Computed values

- CdZn2HgSe2Te2 (space group Cmm2, #35): HSE06@PBE computed VBM–CBM gap 0.91 eV
- Ge2STe (space group Pm, #6), +1.6% isotropic strain within the (001) plane: PET-OMat-S (machine-learned potential) min. optical phonon freq. at Γ (imag. as negative) 73.54 cm-1
- IrSi (iridium monosilicide) (space group Pm-3m, #221): r²SCAN (remark: doubtful: it includes the strain energy of another functional's geometry) ΔE relative to Pnma 521.2 meV per atom
- Li2Ba2Mg2O5 (space group P-3m1, #164): GGA-PBEsol hole conductivity effective mass (directional harmonic mean) 1.085 m_0